Hg3S5TeZn3 in P3m1 | PET-OMAD-S (machine-learned potential) | c44 18.06 GPa | Hill-averaged Poisson ratio 0.350 | isotropic aggregate V_P 3.696 km/s | transverse wave speed c_T in a polycrystalline solid 1.775 km/s | Debye temperature from elastic constants 207.3 K
ordered Cd0.5Hg0.5Se0.5Te0.5 in P3m1 | PET-OMat-S (machine-learned potential) | c44 11.43 GPa | Hill-averaged Poisson ratio 0.344 | isotropic aggregate V_P 2.915 km/s | transverse wave speed c_T in a polycrystalline solid 1.421 km/s | Debye temperature from elastic constants 147.4 K